Simulation summary

NaSn5 (P-421m), r2SCAN structure
functional: r2SCAN+SOC + Boltzmann transport with a constant mean free path
remark: not checked against measurements
[ρ(B) − ρ(0)]/ρ(0) (orbital, B ⊥ J, mean of three axes, Bλ = 100 T nm): 3.4 %
[ρ(B) − ρ(0)]/ρ(0) (orbital, B ⊥ J, mean of three axes, Bλ = 1000 T nm): 130 %
orbital LMR at B × MFP = 100 T nm (mean of three axes): 0.97 %
orbital LMR at B × MFP = 1000 T nm (mean of three axes): 13 %

beta-NbPd$_{3}$ (Pmmn), after r2SCAN structural relaxation, unit cell with c < a < b
functional: HSE06 + Boltzmann transport with a constant mean free path
remark: not checked against measurements
[ρ(B) − ρ(0)]/ρ(0) (orbital, B ⊥ J, mean of three axes, Bλ = 100 T nm): 1.5 %
[ρ(B) − ρ(0)]/ρ(0) (orbital, B ⊥ J, mean of three axes, Bλ = 1000 T nm): 52 %
orbital LMR at B × MFP = 100 T nm (mean of three axes): 0.43 %
orbital LMR at B × MFP = 1000 T nm (mean of three axes): 8.4 %